* clean TiN(100) slab, surface Ti atom (bonded to 5 N, and to O of the adsorbate; 0.1 Å below the adsorbate-free surface's top heavy atom; one of 2 alike) beside intact adsorbed RuCpEt(CO)2, 0.86 nm⁻² coverage: r2SCAN on r2SCAN+rVV10 geometries Q_Bader of Ti (ground state) 1.90 e, final-state Bader charge of Ti, including the core-hole charge 1.52 e
* bare m-ZrO2(-111) surface, Ti atom (bonded to 4 N, and to 2 O of the surface) of intact adsorbed Ti(NMe2)4, 0.75 nm⁻² coverage: r2SCAN on r2SCAN+rVV10 geometries Q_Bader of Ti (ground state) 2.14 e, final-state Bader charge of Ti, including the core-hole charge 1.88 e, adsorbate Bader electron gain in the core-hole state (overstates charge transfer) 0.34